First-principles data

At the r²SCAN level, the (110) facet of SrCo2Al9 in I41/amd (without spin polarization) shows a vacuum work function of 3.8 eV.

At the r²SCAN level, the (010) facet of TbReCo in Cmcm shows a vacuum work function of 3.0 eV.

According to r²SCAN, the (110) facet of PtAlSi in F-43m has a vacuum work function of 4.8 eV.

According to PBEsol, the (110) facet of PbIn8O8 in Fm-3m has a vacuum work function of 4.5 eV.

According to r²SCAN, the (12-32) facet of Rh2H3 in R-3c has a vacuum work function of 5.3 eV.

According to r²SCAN, the (110) facet of HgCdIn2 in P4/mmm has a vacuum work function of 4.0 eV.

At the r2SCAN+rVV10 level, the (012) facet of WTc2H in Immm shows a vacuum work function of 4.6 eV.

At the r²SCAN level, the (11-20) surface of Mn2Co4InSn in R-3m shows a vacuum work function of 4.5 eV.

According to r²SCAN, the (001) facet of AuIr3O8 in Cmmm has a vacuum work function of 5.8 eV.

According to r²SCAN, the (010) facet of YGa in Cmcm has a vacuum work function of 2.9 eV.

According to r²SCAN, the (105) facet of Lu3GeS2 in Immm has a vacuum work function of 2.9 eV.

At the r²SCAN level, the (210) facet of MgBeSi in F-43m shows a vacuum work function of 4.1 eV.

According to r2SCAN+rVV10, the (110) facet of KBaCu2Sb2 in P21/c has a vacuum work function of 3.8 eV.

According to r²SCAN, the (01-14) facet of Mg3Ti3O2N4 in P-3m1 has a vacuum work function of 2.6 eV.

At the r²SCAN level, the (101) facet of RuBe3 in Pmmn shows a vacuum work function of 4.5 eV.

According to r²SCAN, the (11-2) facet of MnBe2B2 in C2/m has a vacuum work function of 4.7 eV.

According to r2SCAN+rVV10, the (132) facet of ZrNiAl2 in Cmcm (without spin polarization) has a vacuum work function of 4.4 eV.

According to r²SCAN, the (110) facet of YMnCo4 in I-4m2 has a vacuum work function of 4.0 eV.

According to r²SCAN, the (110) facet of Ba2Pd in P42/mnm has a vacuum work function of 2.4 eV.

At the r²SCAN level, the (10-11) facet of Ta2CuZn3 in P63/mmc shows a vacuum work function of 4.3 eV.

According to r2SCAN+D4, the (0001) surface of Pt4AsTe2 in R3m has a vacuum work function of 4.5 eV.

At the r²SCAN level, the (111) facet of La3Co8 in Im-3m shows a vacuum work function of 3.1 eV.

At the r²SCAN level, the (301) facet of Mg5Tl2Ga in I4/mcm shows a vacuum work function of 3.8 eV.

At the r2SCAN+rVV10 level, the (100) surface of La3RuN5 in P4/ncc shows a vacuum work function of 1.5 eV.